PBEsol run on Si (silicon), Nb at a substitutional site, charge -1, 2 unpaired electrons (remark: from a small supercell, whose images affect the defect strongly) finished: interatomic separation r(Nb-Si) for the 4 Si atoms closest to Nb = 2.48 angstrom, k_stretch(Nb–Si) for the 4 nearest Si atoms = 9.4 eV/Å²